First-principles data

We ran EAM (force field) on PtCu5 [Cmmm] (pressure: 5 GPa) and found that its G_VRH is 70.23 GPa, its Young's modulus (Voigt–Reuss–Hill average) is 187.0 GPa, its VRH Poisson's ratio is 0.331, its longitudinal wave speed cL in a polycrystal is 4.718 km/s, its polycrystalline transverse sound velocity is 2.370 km/s and its Debye temperature derived from elastic moduli is 352.1 K.